First-principles data

Zn4Te2SSe in C2, C2 order; AM05; electron effective mass: 0.11 m₀
Ba$_3$Sn$_2$TiO$_9$ in P4/mmm, +0.8% (100) biaxial strain; PET-MAD-S 1.6+D3(BJ) (machine-learned potential); total energy per atom referenced to zero strain: 1.856 meV atom⁻¹; average in-plane stress (tensile positive): 2.667 GPa